Computed values

Formula  Space group  Method  Result
Co3FeLa4O12  P-1  r2SCAN+U  hole effective mass along c 0.57 m_0; effective mass of holes at an angle of 5° to [1−10] 1.4 m_0; effective mass of holes at an angle of 6° to [110] 1.9 m_0
HgMo(SO4)2  R-3  r2SCAN+U  mh* (ab plane) 3.4 m_0; hole effective mass along c 43 m_0
C14H14N4O7  P21  r2SCAN+rVV10  effective mass of holes in the b direction 1.8 m_0; hole eff. mass (a direction) 3.9 m_0
lanthanum diphosphide  Cc  DFT (r2SCAN)  effective mass of holes at 8° to the c-axis 0.70 m_0; effective mass of holes in the b direction 0.97 m_0; hole effective mass at 8 degrees from the direction perpendicular to the bc plane 1.2 m_0
C20H32CdN4O6S2  P-1  r2SCAN+rVV10  effective mass of holes at an angle of 2° to [01−1] 7.0 m_0; effective mass of holes at an angle of 4° to [111] 35 m_0; hole effective mass at 26 degrees from the direction perpendicular to the bc plane 46 m_0
Ba2BrF2I  P4mm  r2SCAN+rVV10  mh* (ab plane) 1.6 m_0; hole effective mass along c 18 m_0
Ag2Be2F7K  R32  DFT (r2SCAN)  mh* (ab plane) 22 m_0
Ac(HF)(BF4)2F  P21/m  DFT (r2SCAN)  effective mass of holes in the b direction 2.5 m_0